Simulation summary

According to r²SCAN, an O atom (bonded to 4 In; 3.83 Å from the defect) at an O vacancy (charge 0; the missing O was bonded to 3 In and 1 Zn; nearest metals Zn at 1.9 Å, In at 2.1 Å, In at 2.2 Å, In at 2.7 Å and Zn at 3.3 Å) in amorphous InZnO_x (In/Zn = 1/1) (remark: such values missed their lab check; a learned potential made the glass; the structure isn't a minimum in HSE06; it may ionize in a larger cell) has a ¹⁷O quadrupolar coupling constant C_Q of -1.85 MHz and a quadrupolar asymmetry parameter ηQ of 0.53. At the r²SCAN level, an In atom (bonded to 5 O; 3.95 Å from the defect) at interstitial H (charge -1; as a hydroxyl; nearest metals Ga at 2.4 Å, Zn at 2.8 Å, In at 2.9 Å, Ga at 3.0 Å and Ga at 3.2 Å) in amorphous InGaZnO4 of low density (5.24 g/cm³) (remark: such values missed their lab check, which had only other elements; a learned potential made the glass; it may ionize in a larger cell; metals trap two of the electrons, and in HSE06 such forms are almost never as stable as charge +1; includes a lasting rearrangement of the glass) shows a quadrupole coupling constant C_Q of ¹¹⁵In of -228 MHz and a quadrupolar asymmetry parameter ηQ of 0.39.